Computed values

| Compound | Space group | Case | Theory | Remark | Total spin magnetic moment of the cell [Bohr magnetons] | Largest atomic spin magnetic moment [Bohr magnetons] |
|---|---|---|---|---|---|---|
| CrSiTe3 | R-3 | Bi substituting for Si, 1 in 6 | DFT-LDA | doubtful: the moment doesn't fit the electron count, so bands are partly filled on this k-mesh | 17.88 | 3.483 |
| Ge3N4 | I-43d, No. 220 | neutral Ge vacancy (V_Ge), calculated in a cell of 28 atoms | RPBE | - | 4 | 0.712 |